Simulation summary

- glassy InGaZnO4, O atom (bonded to 2 In and 2 Zn; 3.17 Å from the defect) at interstitial H (charge +1; as a hydroxyl; nearest metals Ga at 2.5 Å, In at 2.7 Å, In at 2.8 Å, Ga at 3.1 Å and In at 3.1 Å): LAK on r2SCAN geometries (remark: such values missed their lab check; a learned potential made the glass) quadrupole coupling C_Q of ¹⁷O -2.98 MHz
- amorphous In-Ga-Zn oxide (In:Ga:Zn = 3:1:1), O atom (of a hydroxyl; neighbours In at 2.23 Å (which has 6 O), In at 2.31 Å (6 O), In at 2.32 Å (7 O); H at 0.981 Å; 0.98 Å from the defect) at interstitial H (charge -1; as a hydroxyl; nearest metals In at 2.5 Å, In at 2.6 Å, In at 2.7 Å, Zn at 2.8 Å and In at 2.8 Å): r2SCAN (remark: such values missed their lab check; a learned potential made the glass; metals trap two of the electrons, and in HSE06 such forms are almost never as stable as charge +1; includes a lasting rearrangement of the glass) quadrupole coupling C_Q of ¹⁷O -4.78 MHz, field-gradient asymmetry η 0.47